{"compound": "amorphous HfO₂/monolayer WSe₂ stack", "system": "W atom (bonded to 5 Se at 2.49 to 2.53 Å and 2 W at 3.08 Å; 2.5 Å from the defect's centre; 3.2 Å into the monolayer WSe2 from the other interface) at a Se vacancy (charge 0; 1.6 Å into the monolayer WSe2 from the interface) in a stack", "method": "r²SCAN ΔSCF on HSE06+D3(BJ) geometries", "remark": "atoms' shifts narrowly missed their lab check; one small model of the interface", "ΔBE W 4f vs. the mean reference line in pristine monolayer WSe₂ [eV]": -0.02}
{"compound": "ordered Hf₀.₅Zr₀.₅O₂", "space_group": "Pc", "system": "La dopant on a Zr site, polar orthorhombic phase, Hf and Zr in alternate (001) planes, charge +1, spin 1, about C1 symmetry, nucleus: Zr with 7 O at 2.02 to 2.28 Å, 7.23 Å from the atom with the most spin", "method": "hybrid DFT (HSE06)", "remark": "a lower, rearranged state exists; the defect's images may have set the spin's place; the isotropic part is numerically unsure by about 3 MHz; the isotropic part lacks core polarization", "smallest-magnitude principal value of the ⁹¹Zr hyperfine tensor [MHz]": 7.41, "intermediate-magnitude principal value of the ⁹¹Zr hyperfine tensor [MHz]": 8.38, "⁹¹Zr principal hyperfine coupling constant of largest magnitude [MHz]": 8.94}
{"compound": "2H-WSe₂", "space_group": "P6₃/mmc", "system": "Mo–H defect pair (Mo_W–Hᵢ), 2H polytype, at the measured lattice, charge 0, C2v symmetry, local vibrational mode: the 3rd highest of 3", "method": "DFT (r2SCAN)", "fractional contribution of the defect's hydrogen atom to the kinetic energy of the mode": 0.99, "angle between the c axis and the displacement of the defect H atom [deg]": 1}
{"compound": "hydroxylated (1̄11) face of monoclinic-phase HfO₂ with singly coordinated OH at 2.3 nm⁻² and bridging OH at 2.3 nm⁻²", "system": "band of the O-H stretch of OH bonded to two Hf (3 modes per cell) at the reacting site before the step O-H* + O-Hf(OH)3* → (O)2Hf(OH)2* + H2O (earlier: HfCl4 binds at O-H and loses Cl as HCl, then H2O replaces the grafted group's Cl with OH, releasing HCl (three times)), supercell cross-section 1.3 nm²", "method": "DFT-PBEsol", "remark": "not checked against measurements", "absolute IR intensity A per cell (E-field perpendicular to the surface) [km/mol]": 7.1}
{"compound": "TaC", "space_group": "Fm-3m", "system": "Cr migration by the interstitial mechanism", "method": "DFT (r2SCAN)", "QB(Cr, TS) from Bader charge analysis [e]": 0.64, "magnetic moment of Cr at the transition state [Bohr magnetons]": 0, "saddle-point relaxation volume [Å³]": 18.4, "nearest chromium-carbon distance at the transition state [Å]": 1.85, "nearest chromium-tantalum distance at the transition state [Å]": 2.03}
{"compound": "ordered In₀.₂₅Al₀.₇₅As", "space_group": "P4̄3m", "system": "Zn dopant on an In site, alloy with ordered site occupancies, growth conditions best suited to forming the defect, μ_Zn − μ_Zn(elemental) = -0.22 eV, μ_In − μ_In(elemental) = -0.56 eV", "method": "r²SCAN with HSE06 band edges + a hydrogenic model with r²SCAN's band mass", "remark": "not checked against measurements", "formation energy in the 0 charge state with the Fermi level at the valence band maximum [eV]": 0.85}
{"compound": "MgZnO₂ (Pmc2₁) containing 6.6×10²⁰ cm⁻³ Al dopants on Zn sites (Al occupancy of 3.12% of the Zn sites)", "system": "ordered alloy, neutral dopants in a periodic supercell, undoped r2SCAN lattice parameters, without SOC", "method": "TASK on r²SCAN geometries", "remark": "not checked against measurements", "Fermi velocity relative to that of the undoped band, corrected for supercell zone folding": 1, "Bloch character of the unfolded band at the Fermi energy [%]": 99, "Al character of the band at the Fermi surface [%]": 0.4, "band weight on replaced host atom (undoped, at FS) [%]": 1.1}
{"compound": "aqueous conversion of [Y(SO4)(OH)(H2O)6] (dodecahedral, singlet, ligand bound by 1 sulfuryl O) to [Y(SO4)(OH)(H2O)5] (pentagonal bipyramidal, singlet, ligand bound by 1 sulfuryl O)", "system": "balanced by liquid water; ligand, in any protonation state: sulfate", "method": "LC-ωPBE-D3(BJ)/SMD//B3LYP-D4 with no outer waters", "remark": "not checked against measurements", "standard free energy change ΔG° at 25 °C [kJ/mol]": 8.3}
{"compound": "InF₃(011̄2) surface", "system": "ligand transfer F* + AlCl(CH3)2 → CH3* + AlFCl(CH3), which hands CH3 to a top In atom (originally bonded to 6 F; already with 2 CH3 in place of as many F), 1.17 nm^2 surface supercell", "method": "rev-vdW-DF2//r²SCAN+rVV10", "remark": "not checked against measurements; other bonds change too", "energy change of reaction, separated reactants to products after desorption [eV]": -0.24, "final-state energy before desorption, relative to the separated reactants [eV]": -2.77, "desorption energy of the volatile product [eV]": 2.53}
{"compound": "SiO₂", "space_group": "P4₂/mnm", "system": "(001) cleavage, rutile phase", "method": "DFT (r2SCAN)", "remark": "this method missed its lab check; may depend on the slab's thickness; leaves out plastic flow and lattice trapping", "ideally brittle (Griffith) mode I toughness, minimised over crack front orientation [MPa m^0.5]": 1.69, "Griffith K_Ic for the toughest crack-front direction [MPa m^0.5]": 1.73}
{"compound": "V_O decorated with 2 H near the interface between SiO₂ and the (112̄0) face of 4H-SiC", "system": "depth in a-SiO₂ = 0.6 Å, relative to interface 1", "method": "HISS", "remark": "one site in one model; one charge is only metastable; the same calculation in HSE06 missed its lab check", "Fermi level above the 4H-SiC VBM at which charge states -1 and -2 have equal formation energy [eV]": 3.93}
{"compound": "O-site N dopant in amorphous InGaZnO (In/Ga/Zn = 1/2/1)", "system": "O site, first coordination shell in the undefected structure: 2 Ga (1.82, 1.87 Å) + 1 In (2.08 Å)", "method": "HSE06 (relaxed in HSE06)", "remark": "a learned potential made the glass; not checked against measurements, and a related check on crystals missed; one site in one model; includes a lasting rearrangement of the glass", "donor level (+1/0) below Ec [eV]": 1.31, "transition level (+1/−1) above Ev [eV]": 1.80, "donor level (+1/0) above Ev [eV]": 1.48}